Within DFT (r2SCAN), the (11-1) surface of Ca2Pd2In [C2/c] (ending in In over Ca) is found to have a mean in-plane tensile surface stress of 0.9 N/m.
the SmAsS(100) surface [No. 62] (top layer S, then Sm) was studied in DFT (r2SCAN), where its mean in-plane tensile surface stress equals 2.5 N/m.
the Y$_{5}$Al(100) surface [No. 123] (top layer half a plane of Y, then Y$_{2}$Al) was studied in DFT (r2SCAN), where its mean in-plane tensile surface stress equals 0.8 N/m.
the La$_{5}$Si$_{3}$O$_{13}$(0001) surface [No. 176] (top layer La, then 3 O) was studied in DFT (r2SCAN), where its mean in-plane tensile surface stress equals 0.2 N/m.
The (111) surface of CrRh3 [Pm-3m] (ending in CrRh3 over CrRh3) was studied in DFT (r2SCAN), where its mean in-plane tensile surface stress equals 1.9 N/m.
Within DFT (r2SCAN), the monoclinic AgSCN(11$\bar{1}$) surface (top layer S, then AgC) is found to have a mean in-plane tensile surface stress of 0.0 N/m.
The (111) surface of Ti3ZnC [Pm-3m] (ending in half a plane of C over Ti3Zn) was studied in DFT (r2SCAN), where its mean in-plane tensile surface stress equals 1.6 N/m.
Within DFT (r2SCAN), the Cr$_{3}$B$_{4}$(001) surface [No. 71] (top layer Cr, then B) is found to have a mean in-plane tensile surface stress of 0.7 N/m.
Within DFT (r2SCAN), the (110) surface of Cu2SiSe3 [Cmc21] (ending in CuSiSe2 over Cu2Se2) is found to have a mean in-plane tensile surface stress of 0.2 N/m.
the Ga$_{2}$AlAsTe$_{3}$(010) surface [No. 8] (top layer Ga$_{2}$AlAsTe$_{3}$, then Ga$_{2}$AlAsTe$_{3}$) was studied in r2SCAN+rVV10, where its mean in-plane tensile surface stress equals 0.2 N/m.
Within DFT (r2SCAN), the MgNiIr(101) surface [No. 74] (top layer half a plane of Ni, then Mg) is found to have a mean in-plane tensile surface stress of 1.8 N/m.
Within DFT (r2SCAN), the (010) surface of WMo [Cmmm] (ending in WMo over WMo) is found to have a mean in-plane tensile surface stress of 3.8 N/m.
The (221) surface of Cr2IrB2 [Pnnm] (ending in Cr2B2 over Ir) was studied in DFT (r2SCAN), where its mean in-plane tensile surface stress equals 2.3 N/m.
Within DFT (r2SCAN), the Ta$_{2}$B(101) surface [No. 140] (top layer Ta, then B) is found to have a mean in-plane tensile surface stress of 3.6 N/m.
Within DFT (r2SCAN), the Nb$_{2}$AlC MAX phase(10$\bar{1}$0) surface [No. 194] (top layer half a plane of C, then Nb$_{2}$Al) is found to have a mean in-plane tensile surface stress of 0.8 N/m.
Within DFT (r2SCAN), a (110)-oriented surface of TbIr4B4 [#86] (top layer half a layer of Tb, then B) is found to have a mean in-plane tensile surface stress of 2.0 N/m.
Within r2SCAN+rVV10, the Pb$_{2}$(HF$_{2}$)(PF$_{6}$)F$_{2}$(111) surface [No. 2] (top layer 3 F, then PbF) is found to have a mean in-plane tensile surface stress of 0.2 N/m.
the MnSiO$_{3}$(010) surface [No. 60] (top layer MnO$_{2}$, then Mn) was studied in r2SCAN+U, where its mean in-plane tensile surface stress equals 0.7 N/m.
the BaAu$_{2}$Se$_{2}$(103) surface [No. 141] (top layer half a plane of Au, then Se) was studied in r2SCAN+rVV10, where its mean in-plane tensile surface stress equals 0.7 N/m.
the hexagonal PtPb(0001) surface (top layer half a plane of Pt, then Pb) was studied in DFT (r2SCAN), where its mean in-plane tensile surface stress equals 1.6 N/m.
Within DFT (r2SCAN), the (0001) surface of akimotoite (MgSiO3) [R-3] (ending in Mg over 3 O) is found to have a mean in-plane tensile surface stress of -2.0 N/m.
the ErPt$_{2}$Si$_{2}$(101) surface [No. 139] (top layer half a plane of Er, then Pt) was studied in DFT (r2SCAN), where its mean in-plane tensile surface stress equals 1.2 N/m.
Within DFT (r2SCAN), the MnZr$_{2}$Se$_{4}$(201) surface [No. 12] (top layer Se, then Zr) is found to have a mean in-plane tensile surface stress of 1.3 N/m.
Within DFT (r2SCAN), the CaAu$_{3}$Ga(100) surface [No. 205] (top layer Au, then CaGa) is found to have a mean in-plane tensile surface stress of 1.6 N/m.
Within DFT (r2SCAN), the Ba$_{2}$NF(10$\bar{1}$4) surface [No. 166] (top layer Ba, then NF) is found to have a mean in-plane tensile surface stress of 1.0 N/m.
The (010) surface of BaCoP2O7 [P-1] (ending in O over O and O) was studied in r2SCAN+U, where its mean in-plane tensile surface stress equals 1.0 N/m.
Within DFT (r2SCAN), the Ru$_{4}$Al$_{3}$B$_{2}$(110) surface [No. 123] (top layer B, then RuAl$_{2}$) is found to have a mean in-plane tensile surface stress of 3.8 N/m.
Within r2SCAN+rVV10, the ordered InTe$_{0.75}$Se$_{0.25}$(121) surface [No. 13] (top layer In$_{4}$Te$_{3}$Se, then In$_{4}$Te$_{3}$Se) is found to have a mean in-plane tensile surface stress of 1.4 N/m.
The (010) surface of orthorhombic CoTe2 [Pnnm] (ending in Te over Co) was studied in DFT (r2SCAN), where its mean in-plane tensile surface stress equals 1.4 N/m.
The (10-10) surface of Ho2In [P63/mmc] (ending in half a plane of Ho over HoIn) was studied in DFT (r2SCAN), where its mean in-plane tensile surface stress equals 0.7 N/m.
Within DFT (r2SCAN), a (101)-oriented surface of linzhiite (FeSi$_{2}$) (top layer Si, then Fe) is found to have a mean in-plane tensile surface stress of 0.7 N/m.
The (11-21) surface of ErCuSn [P63/mmc] (ending in half a plane of Er over CuSn) was studied in DFT (r2SCAN), where its mean in-plane tensile surface stress equals 1.1 N/m.